DFT results

Within harmonic transition-state theory on r2SCAN+rVV10//rev-vdW-DF2, CH3CH(CH3)CHC(CH3)CH3* dissociation to CH3C(CH3)CHC(CH3)CH3* + H* at the (10-11) surface of ruthenium (remark: the same calculation in rev-vdW-DF2 missed its lab check on barriers) is found to have a log10(kf/s⁻¹) at 200 °C of 12.1, a log10(kf/s⁻¹) at 300 °C of 12.2, a log10(kf/s⁻¹) at 400 °C of 12.3, a 300 °C reverse rate constant per site at unit coverages, log10(k/s⁻¹) of 5.5 and a log10 of the probability of reaction per surface impingement from the gas at 300 °C of 0.0. The recoil ejection of Cl from the surface of Cl/W(110) at a coverage of 10.6 atoms/nm² (kick along the outward normal to the Cl atom, which has 1 Cl-W bond to the surface and is outermost, 0.85 nm² cell at 0 K) was studied in DFT (r2SCAN) (remark: this method missed its lab check on differences between elements' cohesive energies), where its energy cost of removing a neutral chlorine atom with all atomic positions fixed equals 3.61 eV. near-interfacial V_O defect with one H atom added, a-Al2O3 on a-InGaZn4O7 (0.7 Å into the amorphous Al2O3 from interface 1) was studied in HISS (remark: one site in one model; shallow levels aren't counted; the passivant doesn't stay bonded at the defect; includes a wider rearrangement of the stack; its depth differs with its charge), where its stable charge q between the valence and conduction band edges of a-InGaZn4O7 equals 3 e. substitutional Cl on the O site in amorphous Ga-Zn-O (Ga:Zn = 5:1) (at an O site originally bonded to Ga at 1.90 Å, Ga at 1.92 Å, Zn at 2.01 Å, Zn at 2.12 Å) was studied in hybrid DFT (HSE06) (remark: a learned potential made the glass; not checked against measurements; one site in one model), where its reaction energy for filling the oxygen vacancy with ½Cl2 (charge state 0 → +1, Fermi level at the CBM, negative if favorable) equals -0.50 eV and its reaction energy for filling the oxygen vacancy with ½Cl2 (charge state +2 → +1, Fermi level at the CBM, negative if favorable) equals -2.20 eV. Within PBE0-D3(BJ)//ωB97X-D3(BJ), the gas-phase ion-pair formation e⁻ + Ta(NtBu)Cl3 → TaCl3⁻ + NtBu⁺ (rearranged) + e⁻ (remark: not checked against measurements; the double hybrid and the other functionals disagree; a ground state's spin is unsure) is found to have a thermodynamic energy threshold E_thr at 0 K of 10.68 eV. Within RPBE on r2SCAN geometries, zirconium on the molybdenum sublattice at the (110) stacking fault in molybdenum disilicide (space group I4/mmm) (with a shift of 1/4[1-11]) (remark: not checked against measurements) is found to have an E_seg at the site nearest the fault plane, negative for binding of -0.165 eV and a segregation energy at the lowest-energy site near the fault (negative = bound) of -0.235 eV. carbon substituted for silicon at the (113) twin boundary in C54-structured TiSi2 (most stable site, one solute atom per 0.72 nm², with a the shortest axis and c the longest) was studied in DFT (r2SCAN), where its nearest Si neighbor distance of the C solute equals 1.95 Å, its nearest Ti neighbor distance of the C solute equals 2.40 Å, its Bader charge of the C solute equals -2.53 e and its site volume of the C solute from Voronoi tessellation equals 9.9 Å^3. The reaction O(surface) + Cl2(g) → 2 Cl(surface) + 1/2 O2(g) on initially bare rutile-phase SnO2(110) with O replaced by Cl (2 Cl per O) at an areal density of 4.7 O nm⁻² (1.29 nm² cell) was studied in RPBE//r2SCAN+rVV10 (remark: not checked against measurements; sensitive to the slab's thickness), where its coverage-averaged reaction energy, 0 → this coverage equals -0.17 eV. Within r2SCAN+rVV10, the etch step *PtF5 + *F → PtF6(g) (the Pt is an adatom, and takes F from the terrace) on Pt(111) with 0.9 F per nm² on its terrace (1.07 nm² cell) (remark: its electronic state is in doubt; other bonds change too) is found to have a Bader charge of the reacting F at the TS of -0.55 e. Within LAK on r2SCAN geometries, an In atom (bonded to 5 O at 2.08 to 2.31 Å) in amorphous InGaZnO4 with a low mass density of 4.75 g cm⁻³ (defect-free, quenched sample 4) (remark: such values missed their lab check, which had only other elements; a learned potential made the glass) is found to have a ¹¹⁵In NMR quadrupolar coupling parameter C_Q of 280 MHz. Within ωB97M-V//ωB97X-D3(BJ), the gas-phase dissociation InMe(OSiMe3) → InMe + OSiMe3 (remark: not checked against measurements) is found to have a bond dissociation energy at 0 K of 2.64 eV. a free-standing (001) slab of polar orthorhombic (Pca21) HfO2 with 2 cation layers (polar axis c, with 2 H2O taken up on each face per 26 Å² cell, faces named by its polarization as cut) was studied in r2SCAN+rVV10 (remark: this method missed its lab check; the film left that phase as it relaxed, and what it became depends on the search; rough, as the bare film leaves this phase), where its reaction energy per H2O taken up by the bare film (negative if exothermic) equals -1.549 eV. the gas-phase reaction CH2F2 → CHF2 + H was studied in a collision-limit estimate on CCSD(T)//PBE0-D3(BJ) with Lindemann falloff (remark: not checked against measurements), where its lg(k_upper / s⁻¹) at 300 °C, 100 Pa of N2 equals -24.9. Within a collision-limit estimate on ωB97M-V//PBE0-D3(BJ), the gas-phase reaction Se(OMe)2 → Se(OMe) + OMe (remark: not checked against measurements) is found to have an upper limit of log10 k∞ (k∞ in s⁻¹) at 200 °C of -6.9, an upper limit of log10 k∞ (k∞ in s⁻¹) at 300 °C of -2.4 and an upper limit of log10 k∞ (k∞ in s⁻¹) at 400 °C of 0.7. Within DFT (r2SCAN), an In atom (bonded to 6 O; 3.12 Å from the defect) at interstitial H (charge -1; as a hydroxyl; nearest metals In at 2.7 Å, In at 2.8 Å, In at 2.9 Å, In at 3.0 Å and Zn at 3.1 Å) in amorphous indium gallium zinc oxide with an atomic ratio of In:Ga:Zn = 3:1:1 (remark: such values missed their lab check, which had only other elements; a learned potential made the glass; metals trap two of the electrons, and in HSE06 such forms are almost never as stable as charge +1; includes a lasting rearrangement of the glass) is found to have a ¹¹⁵In NMR quadrupolar coupling parameter C_Q of 199 MHz and a ηQ of 0.71. Within transition-state theory on ωB97M(2)//PBE0-D3(BJ), the gas-phase reaction Se(OEt)2 + H2O → Se(OH)(OEt) + EtOH (remark: not checked against measurements; the barrier from the reactants' complex may be much higher) is found to have a log10 of the pseudo-first-order rate constant in s⁻¹ at 100 Pa of co-reactant and 200 °C of -11.8, a log10 of the pseudo-first-order rate constant in s⁻¹ at 100 Pa of co-reactant and 300 °C of -9.3 and a log10 of the pseudo-first-order rate constant in s⁻¹ at 100 Pa of co-reactant and 400 °C of -7.6. Within DFT (r2SCAN), oxygen interstitial (O_i) in amorphous In-Zn oxide with In:Zn = 1:1 (at a site where it rests at charge 0 as a peroxide ion, with O bonded to Zn at 1.98 Å, Zn at 2.10 Å, In at 2.62 Å, and O bonded to Zn at 2.03 Å, In at 2.11 Å) (remark: a learned potential made the glass; not checked against measurements, and a related check on crystals missed; one site in one model) is found to have a charge-state transition level (0/2−) referenced to the VBM of 0.48 eV. Within DFT (r2SCAN), an O vacancy near the a-Al2O3/c-In2O3(001) (bixbyite) interface (7.3 Å into the bixbyite In2O3 from interface 1, at a site bonded to 4 In) (remark: one site in one model; one charge is only metastable; the same calculation in HSE06 missed its lab check) is found to have a +1/0 thermodynamic transition level with respect to the VBM of bixbyite In2O3 of 1.94 eV. The reaction N-H* + MoO2Cl2 → N-MoO2Cl* + HCl (first ligand exchange) on Si(100)-(2×1), with one NH2 and one H on each dimer, and every NH2 on the same side of the row (1.18 nm² cell) was studied in r2SCAN+rVV10 (remark: not checked against measurements), where its adsorption energy prior to reaction, negative for binding equals -1.19 eV, its E(separated products) − E(separated reactants) equals -0.01 eV, its reaction energy ΔE, separated reactants → adsorbed products (before desorption) equals -0.92 eV and its energy cost of desorbing the gaseous product from the surface equals 0.91 eV. Within r2SCAN+rVV10, the reaction O-H* + MoOCl4 → O-MoOCl3* + HCl at a full inhibitor layer of acetic acid (bound by AcOH + OH* → C2H3O2* + H2O; 3.4 per nm²) on a-SiO2 (4.1 OH/nm²) (1.45 nm² cell) (remark: not checked against measurements; an unconfirmed saddle; one patch of a glass that a learned potential made; the slab has a lower form) is found to have a transition-state level, with the zero of energy at the separated reactants of 1.50 eV, an ETS − EIS, with the adsorbed state as initial state (IS) of 2.50 eV and a transition-state energy difference between the inhibited and uninhibited surfaces (inhibited − uninhibited, each at its best site) of 1.94 eV. gaseous GeMe(NH2) (name: amido(methyl)germanium) was studied in B2GP-PLYP-D3(BJ)//ωB97X-D3(BJ) (remark: not checked against measurements), where its first vertical ionization energy equals 8.51 eV and its adiabatic ionization energy equals 8.12 eV. Within HSE06 on r2SCAN geometries, a Ga atom (neighbours O at 1.84, 1.85 and 1.93 Å; nearest metal Zn at 2.99 Å; 1.85 Å from the defect) with the most spin in its sphere at an O vacancy (charge +1; the missing O was bonded to 2 Ga and 2 Zn; nearest metals Ga at 1.8 Å, Zn at 1.9 Å, Ga at 2.4 Å, Zn at 2.4 Å and Ga at 3.5 Å) in amorphous indium gallium zinc oxide with an atomic ratio of In:Ga:Zn = 1:3:6 (remark: a learned potential made the glass; this form is never the stable one in HSE06) is found to have a s-like net spin within the atom's PAW radius of 0.133 electrons, a spin-up minus spin-down p occupancy of the atom's PAW sphere of 0.116 electrons and a d-orbital spin population in the atom's PAW sphere of 0.007 electrons. Within DFT-LDA, In/Nb co-substituted HfO2 (monoclinic, P21/c) with cation fractions of 3.12% and 3.12%, respectively (stress-free, one quasi-random Hf30InNbO64 cell) (remark: not checked against measurements) is found to have a total energy difference with respect to the polar Pca2_1 polymorph of -46.4 meV per formula unit. Within LAK on r2SCAN geometries, Si3Ge (P-4m2) doped with antimony to 2.5×10²⁰ cm⁻³ (2.08% of the germanium sites) (ordered alloy, periodic array of neutral dopants, at the undoped r2SCAN lattice, no spin-orbit coupling) (remark: not checked against measurements) is found to have a number of free electrons per dopant atom of 1. The step running along the [1-10] direction on the (110) facet of tantalum metal (space group Im-3m) (unreconstructed, one layer high) was studied in DFT (PBEsol) (remark: not checked against measurements; not resolved from the numerical error), where its step interaction parameter A (E_int/L = A/w² for step length L and terrace width w) equals 41 meV Å. an O vacancy holding one H in amorphous In-Ga-Zn oxide (In:Ga:Zn = 2:3:1) (Fermi level at the conduction band minimum, against ½O2 and ½H2) was studied in HISS (remark: a learned potential made the glass; not checked against measurements), where its σ(E_f) over sites, q = +1 equals 0.48 eV. A Zn atom (bonded to 4 O; 3.64 Å from the defect) at interstitial H (charge -1; as H on metal; nearest metals Zn at 1.6 Å, Zn at 1.7 Å, Zn at 3.2 Å, Zn at 3.2 Å and Zn at 3.2 Å) in amorphous Ga-Zn oxide (Ga:Zn = 1:5) was studied in DFT (r2SCAN) (remark: such values missed their lab check; a learned potential made the glass; usually not the lowest form at this charge), where its ⁶⁷Zn C_Q equals -20.1 MHz and its ηQ equals 0.61. Within RPBE//r2SCAN+rVV10, the reaction Ge2H6(g) → Ge2H5* + H* (dissociative adsorption; Ge2H5 goes to the Ge atom and H to the Si atom) at neighbouring atoms of two dimers in one row (bare Si and bare Ge) on 2×1 reconstruction of the clean Si(001) surface (2.36 nm² cell) (remark: r2SCAN+rVV10 missed its lab check on barriers) is found to have a surface reaction barrier from the adsorbed reactant, E_act of 0.27 eV, a ΔE‡ measured from the infinitely separated reactants of 0.35 eV, a ΔE‡_rev of 1.58 eV and an overall activation energy, largest rise from any state to a later one of 0.35 eV. Within PBEsol on r2SCAN geometries, an extra Co atom in fluorosilicate glass (SiOF) with 7% F (charge 0, mean over cells) (remark: not checked against measurements; the glass is a bond-switching model; an electronic state is unsure) is found to have a barrier to diffuse 10 Å from its lowest-energy site of 1.09 eV. Within ωB97X-D3(BJ), gaseous GaMeF (name: fluoro(methyl)gallium) is found to have a ZPE of 1.006 eV, a smallest harmonic wavenumber of 65 1/cm and a max. harmonic vib. freq. of 3190 1/cm. Al3Sc(111)/WC-type TaN(0001) CSL heterointerface (Ta-terminated TaN) with interstitial F (one solute atom per 0.87 nm², matched at 1:4 surface cells, rotated by 0°, TaN strained by -1.6% and -1.6%) was studied in DFT (r2SCAN) (remark: this method missed its lab check; an idealized interface, with no sites tried inside the TaN; the host has moments that may be an artifact; the conductor would break within itself first), where its Rice-Wang change in work of separation per solute atom, solute on the TaN fracture surface (negative if embrittling) equals -2.77 eV and its change in work of separation per unit area, solute on the TaN fracture surface equals -0.51 J/m2. gas-phase negative ion formation via e⁻ + MoO2FCl → MoOFCl⁻ + O was studied in r2SCAN-D4//ωB97X-D3(BJ) (remark: not checked against measurements), where its thermodynamic energy threshold E_thr at 0 K equals 4.80 eV.